Computed values

tetragonal EuGaAl3 (No. 119), -1% biaxial strain in the (001) plane / DFT (PBEsol) / a-axis length: 4.269 angstrom / lattice parameter c: 11.01 angstrom / mass density: 5.010 g/cc / mean distance to the closest neighbouring atom: 2.701 angstrom / smallest first-neighbour distance of aluminum: 2.511 angstrom / distance from aluminum to the furthest atom in its first coordination sphere: 2.607 angstrom